DFT results

1. Rh₃SiZr₂ (R3̄m, no. 166): N12 mean density of states in a window of roughly ±0.2 eV centred on E_F 0.654 states/eV per atom
2. S₃Se₂TeZn₆ (R3m, no. 160): r²SCAN orientationally averaged effective hole mass (harmonic average) 0.330 m_0
3. SSe₇Ti₃W (P3m1, no. 156): r2SCAN+D3(BJ) lowest optical-branch frequency at the BZ center (negative for an imaginary mode) 14.65 1/cm
4. In₃LaLu₂ (P4/mmm, no. 123): PBEsol+SOC mean density of states in a window of roughly ±0.2 eV centred on E_F 0.589 states/eV per atom